* AlVO4 (aluminum vanadium oxide) in P2/c, monoclinic: r²SCAN formation energy per atom -2.85 eV per atom
* LaYGa2Si2 (lanthanum yttrium gallium silicide) in P-3m1, trigonal, in the LaYGa2Al2 lattice: rev-vdW-DF2 calculated energy gap 0.00 eV
* LaPbSbO6 in P312, trigonal, (11-20) plane strained biaxially by +2%, remaining dimensions unchanged: r²SCAN frequency of the lowest Γ-point optical mode (negative values denote imaginary frequencies) 97.47 cm^-1, direction-averaged optical dielectric constant 4.134, orientationally averaged refractive index in the long-wavelength limit 2.033
* Pd2CdZn6 intermetallic in P-62m, hexagonal: r²SCAN+SOC electronic density of states near the Fermi level (within about 0.2 eV) 0.280 states/eV per atom
* HfV2N (hafnium vanadium nitride) in P4/nmm, tetragonal: r²SCAN average volume per atom 12.7 Å³ per atom
* CaPbSSe in R3m: r²SCAN formation energy per atom -1.51 eV per atom
* Fe4Cu5 intermetallic in I4/mmm, tetragonal: r²SCAN aggregate shear-wave velocity VS 2.355 km/s, ΘD (elastic) 347.1 K
* I4BrCl in P1, triclinic: r²SCAN+D3(BJ) directionally averaged hole effective mass (harmonic mean) 2.268 m_e, maximum zone-centre phonon frequency ω_max of the modelled cell 302.7 cm^-1, excess enthalpy over a mechanical mixture of P1 I2Br and P1 I2Cl 1.378 meV per atom